Calculated properties

C on Si's site with added H near the interface of nitrided SiO2 on the polar faces of 4H-SiC (5.8 Å from interface 1 into the 4H-SiC, Si-face (0001) 4H-SiC in contact with nitrided SiO2) was studied in HSE06 (remark: one site in one model), where its net spin moment (charge state 0) equals 1 μB and its largest Hirshfeld spin of one atom, on C (charge state 0) equals 0.43 μB. Within HSE06 on r²SCAN geometries, an O atom (bonded to 1 In and 2 Ga; 3.49 Å from the defect) at an O vacancy (charge 0; the missing O was bonded to 3 Ga; nearest metals Ga at 1.5 Å, Ga at 1.6 Å, Ga at 2.6 Å, Ga at 3.5 Å and Zn at 3.5 Å) in amorphous In-Ga-Zn-O (In:Ga:Zn = 1:4:1) (remark: such values missed their lab check; a learned potential made the glass) is found to have a quadrupole coupling C_Q of ¹⁷O of 5.60 MHz. Within r²SCAN+rVV10, clean hexagonal La2O3(0001) after uptake of 3.3 HF/nm² (in-plane supercell area: 1.20 nm2) (remark: a rebuilt layer, which a real surface needn't reach; from a provisional projection) is found to have a mean H-O ICOHP (added H bonded to 1 O) of -9.41 eV and a mean H-O bond order ICOBI (added H bonded to 1 O) of 0.84. the elementary step CHCHCH* + O* → CHCHC* + OH* on Rh(100) was studied in optB88-vdW//rev-vdW-DF2 (remark: not checked against measurements), where its reaction energy (each species adsorbed separately) equals 0.30 eV. Within ωB97M-V/C-PCM//B3LYP-D4, the breaking of the Ti-O bond in a cluster model of TiO2, Ti(OH)F2-OTi(OH)3, on reaction with H3PO4 in the aqueous phase (1 M etchant, 3 more waters treated explicitly, bond from the metal to the incoming group forms first) (remark: this method missed its lab check; the metal has fewer neighbors than in many solids, so may react far more easily than its film; the metal may hold too few waters; ωB97M-V's barriers on metals are below measured ones; forms with a further bridge, which can be much lower, were left out) is found to have a Gibbs energy barrier at 25 °C (largest rise from the reactants or any minimum reached first) of 73.7 kJ/mol and a log10 of the Eyring rate per bond in s⁻¹ (25 °C, 1 mol/L of etchant) of -0.1. Within r2SCAN, a Zn atom (bonded to 4 O; 3.95 Å from the defect) at an O vacancy holding one H (charge +1; as H on metal; the missing O was bonded to 1 In, 1 Ga and 2 Zn; nearest metals Ga at 1.8 Å, Zn at 2.2 Å, In at 2.5 Å, Zn at 2.9 Å and Ga at 3.2 Å) in amorphous In-Ga-Zn-O (In:Ga:Zn = 1:1:2) (remark: such values missed their lab check; a learned potential made the glass) is found to have a quadrupole coupling C_Q of ⁶⁷Zn of 27.2 MHz and a field-gradient asymmetry η of 0.34. Within HSE06, a Bi_Hf center in 1T-hafnium disulphide (P-3m1, no. 164) is found to have a distance from the Bi atom to its nearest neighbour, S (charge 0) of 2.67 Å, a displacement of the Bi atom from the lattice site (charge 0) of 0.01 Å, a distance from the Bi atom to its nearest neighbour, S (charge -1) of 2.70 Å and a displacement of the Bi atom from the lattice site (charge -1) of 0.01 Å. Within LAK ΔSCF on r²SCAN geometries, a Ga atom (with a share of the trapped electrons; neighbours O at 1.84, 1.91 and 1.96 Å; nearest metal Ga at 2.54 Å; 3.81 Å from the defect) at an O vacancy holding one H (charge -1; as H on metal; the missing O was bonded to 2 In and 2 Ga; nearest metals Ga at 1.7 Å, Ga at 1.9 Å, In at 2.9 Å, In at 3.4 Å and In at 3.4 Å) in amorphous In-Ga-Zn-O (In:Ga:Zn = 3:2:1) (remark: not checked against measurements; a learned potential made the glass; it may ionize in a larger cell; metals trap two of the electrons, and in HSE06 such forms are almost never as stable as charge +1; includes a lasting rearrangement of the glass; without the cell's charged background, about 0.2 eV higher per unit of positive charge) is found to have a core-level Ga 2p binding-energy shift (relative to its element's mean in the defect-free film) of -0.51 eV. The reaction Sc* + 3 F* + 2 CH3OH(g) → Sc vacancy + ScF(OCH3)2(g) + 2 HF(g) at a top Sc atom (originally bonded to 6 F) on ScF3(100) at its sixfold site (1.62 nm² cell) was studied in ωB97M-V//r²SCAN+rVV10 (remark: r2SCAN+rVV10 missed its lab check on which materials etch; includes a rearrangement of the surface; the vacancy's form may be peculiar to r2SCAN+rVV10), where its overall reaction energy per atom removed equals 5.61 eV. The V_Al–C_i pair in zirconium trialuminide (I4/mmm, no. 139) (vacancy on the 4e Al site, in a hole beside the vacant site, D023 structure) was studied in r²SCAN + defect scattering theory (remark: not checked against measurements), where its residual resistivity in the dilute limit (averaged over directions) equals 23.9 μΩ cm per at.%, its residual resistivity in the dilute limit (along a) equals 17.7 μΩ cm per at.% and its residual resistivity in the dilute limit (along c) equals 36.3 μΩ cm per at.%. An O atom (bonded to 1 In, 1 Ga and 1 Zn at 1.83 to 2.10 Å) in amorphous In-Ga-Zn-O (In:Ga:Zn = 2:1:2) (no defects, quench #7) was studied in r²SCAN with semicore states (remark: such values missed their lab check; a learned potential made the glass), where its quadrupole coupling C_Q of ¹⁷O equals 5.44 MHz. Within rev-vdW-DF2, H loss from adsorbed AlH(CH3)2 to give Al(CH3)2* and H* on Al/Co-terminated CoAl(110) with 14.3 atoms/nm² of predeposited Al (periodic surface cell of 0.91 square nanometres) (remark: this method puts whole depositions too far uphill; it may split as it lands; an adsorbed state may be short-lived) is found to have a reaction energy (each species adsorbed separately) of 0.13 eV. A surface O atom (bonded to 3 Zr, and to Ta of the adsorbate; 0.9 Å below the adsorbate-free surface's top heavy atom) beside the adsorbed product of the step O-H* + Ta(NtBu)(NEt2)3 → O-Ta(NtBu)(NEt2)2* + HNEt2 on hydroxylated monoclinic ZrO2(-111) surface (4.5 bridging OH/nm²) (at a coverage of 0.75/nm²) was studied in r²SCAN ΔSCF on r²SCAN+rVV10 geometries (remark: its lab check passed, but had no case like this; the product may have lower forms), where its core-level O 1s binding energy (from the vacuum level of the adsorbate-free surface, calibrated to one measured line) equals 534.61 eV, its core-level O 1s binding-energy shift (relative to the substrate's own line) equals -0.05 eV, its initial-state part of the O 1s shift (relative to the substrate's own line) equals 0.05 eV and its final-state (screening) part of the O 1s shift (relative to the substrate's own line) equals -0.10 eV. Within HSE06 on r²SCAN geometries, (110) cleavage of barium tin oxide (Pm-3m, no. 221) (cubic perovskite structure, cut with steps, lateral supercell 5.84 × 8.27 Å) (remark: not checked against measurements; may depend on the slab's thickness) is found to have a relaxed work of separation (both faces together, for the lowest structure found in r2SCAN) of 2.58 J/m². The reaction O-AlCl2* + H2O2 → O-AlCl(OOH)* + HCl (co-reactant's ligand exchange; following O-H* + AlCl3 → O-AlCl2* + HCl; the grafted Al is bonded to one O and one OH of the surface) on low-cristobalite SiO2(101) carrying 4.9 single (Q³) SiOH groups per 100 Å² (computational cell spanning 1.63 nm^2) was studied in r²SCAN+rVV10 (remark: so low a frequency is only rough), where its lower bound on the transition state's imaginary frequency equals 125 cm-1. The band of the rock of CH3 bonded to C (mixed with the rock of CH3 bonded to N; the higher in wavenumber of 2 such; 2 modes per cell) at the reacting site after the step N-H* + Hf(NEtMe)4 → N-Hf(NEtMe)3* + HNEtMe on NH2/H-terminated AlN(10-10) (one NH2 on each surface Al, one H on each surface N) (slab model with a cell area of 0.9 nm²) was studied in r²SCAN+rVV10 (remark: noisy force constants; the product may have lower forms), where its harmonic wavenumber (intensity-weighted mean) equals 1091 cm-1. Within PBEsol on HSE06 geometries, the Ti_Si–Si_C pair in 4H-carborundum (P63mc, no. 186) (4H polytype, charge +1, spin 1/2, on the quasi-cubic site of C and the quasi-cubic site of Si, about C3v symmetry, nucleus: C with 4 Si at 1.97 to 2.00 Å and 1 Ti at 2.16 Å, 4.66 Å from the atom with the most spin) is found to have an isotropic ¹³C hyperfine coupling a of 2.18 MHz, an axial ¹³C hyperfine coupling b (A∥ = a + 2b) of 3.32 MHz and a net spin on the atom (in its Voronoi cell) of 0.028 electrons. Within r²SCAN ΔSCF, a Ga atom (neighbours O at 1.81, 1.88 and 1.97 Å; H at 1.56 Å; nearest metal Ga at 2.77 Å; 1.56 Å from the defect) at an O vacancy holding one H (charge -1; as H on metal; the missing O was bonded to 1 In and 2 Ga; nearest metals Ga at 2.0 Å, Ga at 2.2 Å, In at 2.3 Å, In at 2.8 Å and In at 3.5 Å) in amorphous oxide of In and Ga in the atomic ratio 1:1 (remark: not checked against measurements; a learned potential made the glass; metals trap two of the electrons, and in HSE06 such forms are almost never as stable as charge +1; includes a lasting rearrangement of the glass; without the cell's charged background, about 0.2 eV higher per unit of positive charge) is found to have a core-level Ga 2p binding-energy shift (relative to its element's mean in the defect-free film) of 0.41 eV. gaseous La(OH)(OEt)2 (name: diethoxo(hydroxo)lanthanum) was studied in binary-encounter-Bethe (BEB) theory on G0W0 levels//ωB97X-D3(BJ) (remark: not checked against measurements), where its total electron-impact ionization cross section at 10 eV equals 0.226 Å², its total electron-impact ionization cross section at 12 eV equals 1.37 Å², its total electron-impact ionization cross section at 15 eV equals 3.91 Å², its total electron-impact ionization cross section at 20 eV equals 9.03 Å², its total electron-impact ionization cross section at 30 eV equals 16.3 Å² and its total electron-impact ionization cross section at 50 eV equals 22.7 Å². Within rev-vdW-DF2, the band of the symmetric Mo-C stretch of C bonded to two C and two Mo (mixed with the symmetric Mo-C stretch of CH bonded to two C and two Mo; skeletal bend at CH bonded to two C and two Mo; one mode per cell) at the reacting site after the step C5H5* → C5H4* + H* (earlier: Cp is adsorbed alone) on clean Mo(110) (slab model with a cell area of 1.1 nm²) (remark: the product may have lower forms) is found to have a mean length of the stretching bonds of 2.294 Å. Within transition-state theory with Eckart tunneling on PW6B95-D3(BJ)//ωB97X-D3(BJ), the gas-phase ligand-exchange reaction TaI5 + TiCl4 → TaClI4 + TiCl3I (remark: not checked against measurements; overstated, as the saddle lies below the reactants) is found to have a log10 of the rate constant in cm³ molecule⁻¹ s⁻¹ (100 °C, high-pressure limit) of -12.1, a log10 of the rate constant in cm³ molecule⁻¹ s⁻¹ (200 °C, high-pressure limit) of -12.9, a log10 of the rate constant in cm³ molecule⁻¹ s⁻¹ (300 °C, high-pressure limit) of -13.3 and a log10 of the rate constant in cm³ molecule⁻¹ s⁻¹ (400 °C, high-pressure limit) of -13.7. the reaction Al(CH3CH(CH2)CH3)2(Me-amd)* → Al(CH3CH(CH2)CH3)(Me-amd)* + CH3CH(CH2)CH3* on Al/Cu-terminated θ-CuAl2(101) (Me-amd: N,N'-dimethylacetamidinate) was studied in harmonic transition-state theory on RPBE//rev-vdW-DF2, where its log10 of the backward rate constant in s⁻¹ (300 °C, per site at unit coverages) equals 3.1 and its log10 of the reaction probability per collision from the gas (300 °C) equals -13.8. A Mg_Ba center in rhombohedral barium titanium oxide was studied in HSE06 (remark: this charge state isn't settled), where its distance from the Mg atom to its nearest neighbour, O (charge +4) equals 2.09 Å and its displacement of the Mg atom from the lattice site (charge +4) equals 0.83 Å. A Zn atom (with a share of the trapped electrons; neighbours O at 2.05, 2.07 and 2.12 Å; nearest metal Zn at 2.38 Å; 1.41 Å from the defect) at an O vacancy with one H 4.0 Å away (charge -1; as H on metal; the missing O was bonded to 1 Ga and 2 Zn; the metals nearest to the vacant site are Zn at 1.4 Å, Zn at 1.7 Å, Ga at 2.1 Å, Ga at 3.1 Å and Zn at 3.2 Å) in amorphous Ga-Zn oxide (Ga:Zn = 1:2) was studied in LAK ΔSCF on r²SCAN geometries (remark: not checked against measurements; a learned potential made the glass; metals trap two of the electrons, and in HSE06 such forms are almost never as stable as charge +1; without the cell's charged background, about 0.2 eV higher per unit of positive charge), where its core-level Zn 2p binding-energy shift (relative to its element's mean in the defect-free film) equals -0.09 eV. the precursor complex in the gas-phase ligand metathesis of TaHF4 with BH3 giving TaH2F3 and BH2F (spin-zero state) was studied in PBE0-D3(BJ)//ωB97X-D3(BJ) (remark: not checked against measurements), where its enthalpy at 298 K relative to the separated reactants equals -163.9 kJ/mol. Within PBEsol on HSE06 geometries, Se on Si's site next to Zn on Si's site in diamond cubic Si (Fd-3m) (charge +1, spin 1/2, about Cs symmetry, nucleus: Si with 4 Si at 2.35 to 2.36 Å, 3.8 Å from the atom with the most spin, mean of 2 alike, the higher in isotropic coupling's size of 2 such) (remark: probably depends on the cell's size; the isotropic part lacks core polarization) is found to have an isotropic ²⁹Si hyperfine coupling a of -4.49 MHz and an axial ²⁹Si hyperfine coupling b (A∥ = a + 2b) of -2.45 MHz. Calcium diffusion by exchange with a vacancy in vanadium mononitride (P-6m2, no. 187) (occupying the V lattice site, associated with a missing V atom) was studied in PBEsol on r²SCAN geometries (remark: not checked against measurements; a structure wasn't relaxed in its final electronic state), where its solute-vacancy binding energy (positive if they attract) equals 0.85 eV. solid Sn(C7H11N2)2 (C7H11N2 has SMILES CN(C)Cc1ccc[n-]1) (molecular crystal in the P21/c structure, primitive cell of 4 formula units) was studied in rev-vdW-DF2 (remark: this method missed its lab check on differences between like compounds), where its change in zero-point energy on sublimation equals -2.5 kJ/mol. A freestanding 0.21 nm (01-12) film of Al3Pt2 (P-3m1, no. 164) (3-layer slab at 300 K, current in the [01-1-1] direction) was studied in RPBE on rescaled r²SCAN geometries (remark: not checked against measurements), where its ballistic conductance per width equals 0.877 G₀/nm, its ballistic conductance per cross-sectional area equals 0.317 ×10¹⁵ S/m², its ratio to the bulk's ballistic conductance per area equals 0.730 and its ratio to the bulk's conductivity (at the same constant relaxation time) equals 0.394. A Ga atom (bonded to 4 O; 3.76 Å from the defect) at an O vacancy holding two H (charge 0; as two H on metals; the missing O was bonded to 3 In and 1 Zn; nearest metals In at 2.2 Å, Zn at 2.2 Å, In at 2.3 Å, In at 2.5 Å and Ga at 3.2 Å) in amorphous In-Ga-Zn oxide (In:Ga:Zn = 4:1:1) was studied in HSE06 on r²SCAN geometries (remark: such values missed their lab check; a learned potential made the glass), where its quadrupole coupling C_Q of ⁷¹Ga equals 22.2 MHz. Within r²SCAN+rVV10, a surface Hf atom (bonded to 6 O, and to F of the adsorbate; 1.1 Å below the adsorbate-free surface's top heavy atom) beside intact adsorbed ClF3 on bare monoclinic HfO2(-111) (coverage 0.76 per nm²) (remark: at best metastable, as a reacted form is lower) is found to have a shortest bond length Hf-O of 2.06 Å, a longest bond length Hf-O of 2.32 Å and a bond length Hf-F (to the adsorbate) of 2.20 Å. Within HSE06, the Fe_Ga–Be_Ga pair in hexagonal gallium(III) nitride (charge 0, spin 3, about C1 symmetry, nucleus: Be with 3 N at 1.71 to 1.72 Å, part of the defect, 3.16 Å from the atom with the most spin) (remark: a state with opposed spins is lower; not HSE06's ground state) is found to have a principal ⁹Be hyperfine value (smallest in size) of 0.02 MHz, a principal ⁹Be hyperfine value (middle in size) of -0.23 MHz and a principal ⁹Be hyperfine value (largest in size) of -0.85 MHz.